First-principles data

compound & symmetry & method & result \\
\hline
Ti-Co-Ga compound Ti₆CoGa₂ & P6̄2m, hexagonal & r²SCAN & plasma frequency 1.81 eV; rms Fermi velocity 1.34 ×10⁵ m/s; resistivity times mean free path 22.2 ×10⁻¹⁶ Ω m²; lowest plasma frequency 1.70 eV; highest plasma frequency 2.00 eV; resistivity times mean free path along best axis 20.9 ×10⁻¹⁶ Ω m² \\
SmNiSb₂ (samarium nickel antimonide) & P4/nmm, tetragonal & r²SCAN & plasma frequency 3.85 eV; rms Fermi velocity 4.81 ×10⁵ m/s; resistivity times mean free path 17.8 ×10⁻¹⁶ Ω m²; lowest plasma frequency 2.34 eV; highest plasma frequency 4.41 eV; resistivity times mean free path along best axis 14.0 ×10⁻¹⁶ Ω m² \\
Ca-Pt-Cu compound Ca₃Pt₇Cu₂ & R3̄m, rhombohedral & r²SCAN & plasma frequency 3.38 eV; rms Fermi velocity 3.80 ×10⁵ m/s; resistivity times mean free path 17.8 ×10⁻¹⁶ Ω m²; lowest plasma frequency 2.57 eV; highest plasma frequency 3.72 eV; resistivity times mean free path along best axis 15.5 ×10⁻¹⁶ Ω m² \\
Pd-Au-In compound Pd₆Au₃In & P2₁/m, monoclinic & r²SCAN & plasma frequency 4.47 eV; rms Fermi velocity 4.93 ×10⁵ m/s; resistivity times mean free path 14.2 ×10⁻¹⁶ Ω m²; lowest plasma frequency 4.22 eV; highest plasma frequency 4.72 eV; resistivity times mean free path along best axis 13.0 ×10⁻¹⁶ Ω m² \\
Hf-Rh-Sn compound HfRhSn & F4̄3m, cubic & r²SCAN & plasma frequency 3.92 eV; rms Fermi velocity 3.26 ×10⁵ m/s; resistivity times mean free path 11.4 ×10⁻¹⁶ Ω m² \\
Ca-Mg-Zn compound Ca₃Mg₂Zn & P4/mmm, tetragonal & r²SCAN & plasma frequency 5.19 eV; rms Fermi velocity 6.40 ×10⁵ m/s; resistivity times mean free path 12.8 ×10⁻¹⁶ Ω m²; lowest plasma frequency 5.09 eV; highest plasma frequency 5.40 eV; resistivity times mean free path along best axis 12.1 ×10⁻¹⁶ Ω m² \\
Au2ZnAl & C2/m & r²SCAN & plasma frequency 7.70 eV; rms Fermi velocity 12.6 ×10⁵ m/s; resistivity times mean free path 10.9 ×10⁻¹⁶ Ω m²; lowest plasma frequency 7.37 eV; highest plasma frequency 8.06 eV; resistivity times mean free path along best axis 10.3 ×10⁻¹⁶ Ω m² \\
Ag3PuCl8 & C2/m & r²SCAN+rVV10 & plasma frequency 0.73 eV; rms Fermi velocity 0.95 ×10⁵ m/s; resistivity times mean free path 95.8 ×10⁻¹⁶ Ω m²; lowest plasma frequency 0.47 eV; highest plasma frequency 0.90 eV; resistivity times mean free path along best axis 63.8 ×10⁻¹⁶ Ω m² \\
Mn-Pt-Cu compound MnPt₄Cu₃ & I4/mmm, tetragonal & r²SCAN & plasma frequency 4.93 eV; rms Fermi velocity 5.58 ×10⁵ m/s; resistivity times mean free path 12.5 ×10⁻¹⁶ Ω m²; lowest plasma frequency 4.44 eV; highest plasma frequency 5.16 eV; resistivity times mean free path along best axis 11.2 ×10⁻¹⁶ Ω m² \\
Sc-Pt-Ag compound ScPtAg₂ & I4/mmm, tetragonal & r²SCAN & plasma frequency 4.67 eV; rms Fermi velocity 5.95 ×10⁵ m/s; resistivity times mean free path 15.5 ×10⁻¹⁶ Ω m²; lowest plasma frequency 4.09 eV; highest plasma frequency 4.94 eV; resistivity times mean free path along best axis 14.0 ×10⁻¹⁶ Ω m² \\
Sc₆PtSb₂ (scandium platinum antimonide) & P6̄2m, hexagonal & r²SCAN & plasma frequency 2.20 eV; rms Fermi velocity 2.50 ×10⁵ m/s; resistivity times mean free path 26.7 ×10⁻¹⁶ Ω m²; lowest plasma frequency 1.51 eV; highest plasma frequency 3.15 eV; resistivity times mean free path along best axis 13.4 ×10⁻¹⁶ Ω m² \\
Sr3Ca2YTe6 & C2/m & r²SCAN+rVV10 & plasma frequency 2.36 eV; rms Fermi velocity 5.58 ×10⁵ m/s; resistivity times mean free path 51.1 ×10⁻¹⁶ Ω m²; lowest plasma frequency 2.05 eV; highest plasma frequency 2.67 eV; resistivity times mean free path along best axis 42.5 ×10⁻¹⁶ Ω m² \\
YScSi2 & Amm2 & r²SCAN & plasma frequency 3.81 eV; rms Fermi velocity 4.70 ×10⁵ m/s; resistivity times mean free path 16.5 ×10⁻¹⁶ Ω m²; lowest plasma frequency 2.22 eV; highest plasma frequency 5.56 eV; resistivity times mean free path along best axis 7.65 ×10⁻¹⁶ Ω m² \\
V-Mn-Ru compound V₂MnRu₅ & I4/mmm, tetragonal & r²SCAN & plasma frequency 5.56 eV; rms Fermi velocity 3.64 ×10⁵ m/s; resistivity times mean free path 6.58 ×10⁻¹⁶ Ω m²; spin polarisation of current -3 % \\
Ca₂Rh₅AgSi₂ (calcium rhodium silver silicide) & P4/mbm, tetragonal & r²SCAN & plasma frequency 3.92 eV; rms Fermi velocity 4.52 ×10⁵ m/s; resistivity times mean free path 15.6 ×10⁻¹⁶ Ω m²; lowest plasma frequency 2.85 eV; highest plasma frequency 5.45 eV; resistivity times mean free path along best axis 8.49 ×10⁻¹⁶ Ω m² \\
Ta4NiRh & I422 & r²SCAN & plasma frequency 3.01 eV; rms Fermi velocity 2.69 ×10⁵ m/s; resistivity times mean free path 16.2 ×10⁻¹⁶ Ω m²; lowest plasma frequency 2.87 eV; highest plasma frequency 3.26 eV; resistivity times mean free path along best axis 15.1 ×10⁻¹⁶ Ω m² \\